Compound	Case	Method	Remark	Slab E_HOMO (vacuum level = 0) [eV]	Lowest unoccupied level of the slab relative to vacuum [eV]
Cl-capped silicon (100)-(2×1) surface, one Cl on each atom of the dimers	full inhibitor layer of butanethiol (bound by BuSH + Cl* → C4H9S* + HCl), 1.18 nm² cell, 6.8 molecules per nm²	r²SCAN+rVV10	the full layer is unfavourable at 200 °C and 100 Pa; this layer may not form	-4.09	-2.46